First-principles data

| Formula | Space group | System | Functional | ΔE_sub [eV] |
|---|---|---|---|---|
| SrMgPd₂Ga | I4̄m2, No. 119 | aluminum replacing gallium (AlGa), 1 in every 5 substituted | HSE06 hybrid DFT | -0.06 |
| CdZn2Te3 | C2221 | Hg substituting for Zn (site 2 of 2), 1 in 8 | r2SCAN+D3(BJ) | 0.73 |